ReNiBiO₆ in P2₁, #4; r²SCAN; formation energy per atom -1.48 eV per atom
Zn₂Au₂Sr in I4/mmm, #139; r²SCAN; formation energy per atom -0.52 eV per atom
LiPbBO3 in P3; GGA-PBE; formation energy per atom -1.95 eV per atom
rhombohedral BaTiO3 in R3m; r²SCAN; formation energy per atom -3.41 eV per atom; vs observed: BaTiO3 (P4mm): formation enthalpy = -1659.8 kJ/mol (298 K)